DFT results

According to WC, SrLaGaO4 (space group I4mm) has an E_form of -2.91 eV per atom.
According to MACE-MPA-0 (machine-learned potential), Mn5Co6Ga (space group Cmmm) has a mean atomic volume of 11.9 Å³ per atom.
At the PBEsol level, Sr3CaO4 (space group Pm-3m) shows a hole effective mass (harmonic mean over directions) of 0.852 m_e.
At the MACE-MPA-0 (machine-learned potential) level, TiCo4Ni (space group F-43m) shows a bulk modulus of 209 GPa.